ωB97M-V//ωB97X-D3(BJ) predicts that the homogeneous gas-phase protolytic reaction between NbBr5 and N2H4 producing Nb(NH2NH)Br4 and HBr (remark: this method missed its lab check on transition metals' reaction enthalpies) has an enthalpy change of the reaction at 298 K of -51.1 kJ mol⁻¹, a reaction Gibbs free energy (T = 100 °C, p = 1 bar) of -43.1 kJ mol⁻¹, a reaction Gibbs free energy (T = 200 °C, p = 1 bar) of -41.6 kJ mol⁻¹, a reaction Gibbs free energy (T = 300 °C, p = 1 bar) of -40.3 kJ mol⁻¹ and a reaction Gibbs free energy (T = 400 °C, p = 1 bar) of -39.2 kJ mol⁻¹.

r2SCAN-D4//ωB97X-D3(BJ) gives the gas-phase oxygen transfer MoO2F2 + CO → MoOF2 + CO2 (remark: the same calculation in ωB97M-V missed its lab check on transition metals' reaction enthalpies) an enthalpy change of the reaction at 298 K of 82.0 kJ mol⁻¹.

ωB97M-V//PBE0-D3(BJ) predicts that the gas-phase reaction TiF4 → TiF3 + F has a reaction enthalpy ΔrH at T = 298 K of 541.7 kJ mol⁻¹.

r2SCAN+rVV10//PBE0-D3(BJ) gives the gas-phase reaction cyclo[C(CH(CH3)2)CH2CH2C(CH3)CHCH] → cyclo[C(CH(CH3)2)CHCH2C(CH2)CHCH] + H2 (remark: not checked against measurements) a reaction enthalpy ΔrH at T = 298 K of 118.0 kJ mol⁻¹.